We ran r2SCAN+U on the (10-10) facet of 2H-silver cobalt oxide [P6_3/mmc] (outermost layer AgO2, subsurface 2 Co) and found that its position of filled surface states above the valence band edge is 0.66 eV and its directionally averaged tensile surface stress is 0.9 N/m.
When interstitial lithium in β-LiAsSe2 is calculated with HSE, the (+/0) donor level above the valence band is 1.26 eV and the donor ionization energy (+/0) is 0.02 eV.
We ran r2SCAN with HSE06 band edges on interstitial H in Pb3GeO5 [P21] (in the growth that favours it most) and found that its formation energy E_f of the defect with charge +1 for a Fermi level at the top of the valence band is -1.17 eV, its formation energy E_f of the defect with charge 0 for a Fermi level at the top of the valence band is 2.04 eV and its formation energy E_f of the defect with charge -1 for a Fermi level at the top of the valence band is 4.08 eV.
We ran HSE on the (11-20) surface of GaAlSb2 [R3m] (ending in GaAlSb2 over GaAlSb2, from the bulk band edges) and found that its conduction band minimum below the vacuum level is 4.0 eV.
We ran HSE on the (001) facet of AlInCaS4 [Cmcm] (outermost layer a half-occupied layer of Ca, subsurface S, from the bulk band edges) and found that its ionization energy is 5.3 eV.
When fluorine at the oxygen position in zircon-type scandium vanadate [I4_1/amd] is calculated with r2SCAN with HSE06 band edges (remark: further charges may be stable), the full width at half maximum of the emission band at 300 K for hole capture at charge 0 is 0.71 eV.
When a sodium antisite on the zinc site in ZnNaP [P4/nmm] (in the growth that favours it most) is calculated with r2SCAN with HSE06 band edges, the formation energy E_f of the defect with charge 0 for a Fermi level at the top of the valence band is 1.03 eV and the formation energy E_f of the defect with charge -1 for a Fermi level at the top of the valence band is 1.06 eV.
We ran HSE on the (11-1) surface of BiInO3 [C2/c] (ending in O over BiO2, from the bulk band edges) and found that its conduction band minimum below the vacuum level is 3.4 eV.
When O migration by the vacancy mechanism in Ru3IrO8 [Immm] (path: the easiest) is calculated with r2SCAN on a learned potential's paths, the barrier height for migration is 2.03 eV.
We ran HSE on interstitial Si in 15R-SiC [R3m] (remark: further charges may be stable) and found that its (4+/2+) transition level above the valence band is 1.13 eV, its (4+/2+) transition level below the conduction band is 1.73 eV, its (2+/0) transition level above the valence band is 2.41 eV and its (2+/0) transition level below the conduction band is 0.44 eV.
We ran r2SCAN with HSE06 band edges on zirconium at the dysprosium position in ZnDy2S4 [Pnma] (site 4a at 0 0 0) and found that its full width at half maximum of the emission band at 300 K for hole capture at charge 0 is 0.37 eV.
We ran HSE on a random alloy of In0.631Ga0.369P [F-43m] and found that its calculated Eg is 1.8 eV.
We ran r2SCAN+rVV10 with HSE06 band edges on tellurium at the iodine position in ScI3 (scandium iodide) [R-3] and found that its 300 K emission peak width (FWHM) for capture of a CBM electron by the 0 charge state is 0.36 eV.
We ran r²SCAN on the dilute limit of Cu doping in Ru3W [P-6m2] (remark: it replaces W; with a chemical potential of 0.0 eV for the replaced atom) and found that its impurity solution energy relative to its pure element is -0.04 eV.
We ran r²SCAN on the (111) facet of CsCl-type iron monosilicide (outermost layer a half-occupied layer of Fe, subsurface Si) and found that its specific surface energy is 2.5 J/m².
We ran HSE on interstitial H in Ac3Si2S8I [C2/c] and found that its (+/-) transition level above the valence band is 2.48 eV and its (+/-) transition level below the conduction band is 1.53 eV.
We ran r²SCAN on a neutral silicon monovacancy in D8₈ Mn5Si3 (Si-rich) and found that its ΔEf is 2.7 eV.
We ran r²SCAN on the (100) facet of B2 HgLi (outermost layer a half-occupied layer of Li, subsurface Hg) and found that its work function is 2.9 eV.
We ran r2SCAN with HSE06 band edges on nitrogen at the oxygen position in cubic strontium titanate [Pm-3m] (remark: The perfect crystal gains by a distortion that a defect or a carrier set off in another calculation, so it is probably unstable at 0 K, and these numbers are for the undistorted form) and found that its unpaired electron number in the q = +3 state is 2, its unpaired electron number in the q = +2 state is 1, its unpaired electron number in the q = +1 state is 0.00 and its unpaired electron number in the q = -1 state is 0.00.
We ran HSE on the aluminum–chlorine complex (Al_Zn–Cl_Se) in zinc-blende ZnSe and found that its metastable (2+/+) double donor level above the valence band is 2.41 eV and its metastable (2+/+) double donor level below the conduction band is 0.01 eV.
When an aluminum monovacancy in ordered AlSb0.5As0.5 [I-42d] is calculated with r2SCAN+rVV10 with HSE06 band edges (remark: further charges may be stable), the (+/0) donor level above the valence band is 0.49 eV, the donor ionization energy (+/0) is 1.34 eV, the acceptor ionization energy (0/-) is 0.49 eV, the (0/-) acceptor level below the conduction band is 1.33 eV, the (-/2-) double acceptor level above the valence band is 0.72 eV and the (-/2-) double acceptor level below the conduction band is 1.11 eV.
When silicon at the oxygen position in ferroelectric orthorhombic zirconia (site 4a at 0.13 0.43 0.36) is calculated with HSE (remark: further charges may be stable), the (4+/2+) transition level above the valence band is 3.47 eV, the (4+/2+) transition level below the conduction band is 2.03 eV, the (2+/0) transition level above the valence band is 3.94 eV, the (2+/0) transition level below the conduction band is 1.56 eV, the (0/2-) transition level above the valence band is 4.55 eV and the (0/2-) transition level below the conduction band is 0.95 eV.
We ran HSE on oxygen at the arsenic position in Be2Si2AsP3 [C2] (remark: further charges may be stable) and found that its (+/-) transition level above the valence band is 1.43 eV and its (+/-) transition level below the conduction band is 0.25 eV.
We ran r²SCAN on a neutral germanium monovacancy in CuScGe [P-62m] (site 1a at 0 0 0, Ge-rich) and found that its ΔEf is 2.6 eV.
We ran r2SCAN+rVV10 on Y3SeBr4Cl3 [P3m1] and found that its dNN(Y–Cl) is 2.65 Å, its dNN(Y–Se) is 2.75 Å and its dNN(Y–Br) is 2.80 Å.
We ran r²SCAN on the (103) surface of CaRu2Ge2 [I4/mmm] (ending in Ru over Ge) and found that its perpendicular relaxation of the outermost ruthenium atoms away from the slab's central plane is -0.09 Å.
We ran r²SCAN on interstitial silicon (Si_i) diffusion in zinc-blende gallium phosphide (charge state 0) and found that its energy barrier for migration in three dimensions is 0.90 eV.
We ran HSE on the (0001) facet of Al3Ba3P5 [R-3c] (outermost layer 3 Ba, subsurface 3 P, from the bulk band edges) and found that its conduction band minimum below the vacuum level is 1.7 eV.
When In3P2O8 [I-43d] is calculated with r²SCAN, the formation enthalpy is -2.1 eV/atom.
We ran r²SCAN on the carbon–calcium complex (C_Ga–Ca_Ga) in wurtzite gallium nitride and found that its binding energy for (C_Ga–Ca_Ga)^+ formed from C_Ga^+ + Ca_Ga^0 (positive if bound) is 1.72 eV and its binding energy for (C_Ga–Ca_Ga)^0 formed from C_Ga^+ + Ca_Ga^- (positive if bound) is 1.57 eV.
When praseodymium at the silver position in AgGaGeS4 (AGGS) [I-4] (in the growth that favours it most) is calculated with r2SCAN with HSE06 band edges, the formation energy E_f of the defect with charge -4 for a Fermi level at the top of the valence band is 14.01 eV.
When a random alloy of Y5Ge0.75Si2.25 [P63/mcm] is calculated with r²SCAN, the mixing enthalpy is -0.2 meV per atom, the ΔH_mix/[x(1 − x)] is -0.003 eV per shared site, the volumetric mass density is 4.69 g/cc and the relative volume deviation from Vegard's law is 0.0 %.